First-principles data

Ti4MoGeSi2 in Cmmm by DFT-r2SCAN → density of states within about 0.4 eV of the Fermi level 0.679 states/eV per atom, energy relative to the Imm2 order -62.88 meV/atom